First-principles data

Q: What does scalar-relativistic MP2 give for an isolated pair of neutral Cd and Ta atoms (lowest electronic state found, spin-unrestricted) (remark: unlike r2SCAN's)?
A: The net unpaired electron count at an internuclear distance of 2.8 Å is 3.

Task: estimate the LDA + Kubo-Greenwood on PBEsol geometries result for C atoms randomly occupying interstitial sites in Mo (#229) (3.0 defects per 100 lattice sites, static lattice, directionally averaged) (remark: not checked against measurements).
Answer: residual electrical resistivity 17.3 uOhm cm and residual electrical resistivity normalized by defect concentration 5.8 μΩ cm per % of sites

Task: estimate the optB88-vdW//rev-vdW-DF2 result for CHNH$_{2}$* dissociation into NH$_{2}$* and CH* on Ru(10$\bar{1}$5) (remark: the same calculation in rev-vdW-DF2 missed its lab check).
Answer: forward activation barrier from the adsorbed reactant 0.96 eV

Task: estimate the ωB97M-V//ωB97X-D3(BJ) result for gas-phase CO⁺ formation via e⁻ + Co(SiCl$_{3}$)(CO) → Co(SiCl$_{3}$) + CO⁺ + 2e⁻ (remark: not checked against measurements).
Answer: thermochemical threshold at 0 K 15.48 eV

Q: What does r²SCAN+rVV10 give for perovskite NaTaO3 ((001) film at -1% biaxial strain, space group Pnma) (remark: not checked against measurements)?
A: The strain energy relative to the unstrained cell is 14.1 meV per formula unit and the ⟨σ$_{∥}$⟩ (tension positive) is -3.3 GPa.

Q: What does HSE06-D3(BJ)//r²SCAN+rVV10 give for the ligand transfer O* + SOCl2 → O-SOCl* + Cl*, which hands Cl to a top Ga atom (originally bonded to 3 O) on clean β-Ga$_{2}$O$_{3}$(010) surface (1.37 nm² supercell) (remark: not checked against measurements; a barrierless path may exist; the surface is metastable, as it has a lower form)?
A: The intrinsic barrier from the adsorbed state is 0.06 eV, the energy of the transition state relative to the isolated reactants is -1.19 eV and the energy barrier for the back reaction is 2.10 eV.

Q: What does transition-state theory with Eckart tunneling on ωB97M-V//ωB97X-D3(BJ) give for the gas-phase reaction Si(CH3)3(OCH3) + SiH(NH2)3 → SiH(CH3)3 + Si(NH2)3(OCH3) (second reactant: a molecular model of a hydride on nitride; surface modeled: silicon nitride) (remark: not checked against measurements)?
A: The base-10 logarithm of the limiting high-pressure rate constant k$_{∞}$ in cm³ molecule⁻¹ s⁻¹ at 100 °C is -31.5, the base-10 logarithm of the limiting high-pressure rate constant k$_{∞}$ in cm³ molecule⁻¹ s⁻¹ at 200 °C is -28.3, the base-10 logarithm of the limiting high-pressure rate constant k$_{∞}$ in cm³ molecule⁻¹ s⁻¹ at 300 °C is -26.2 and the base-10 logarithm of the limiting high-pressure rate constant k$_{∞}$ in cm³ molecule⁻¹ s⁻¹ at 400 °C is -24.7.

Task: estimate the ωB97M-V//ωB97X-D3(BJ) result for anion dissociation (WF$_{2}$Cl⁻ → WFCl + F⁻, gas phase) (remark: not checked against measurements; a ground state's spin is unsure).
Answer: fragmentation energy at 0 K 3.38 eV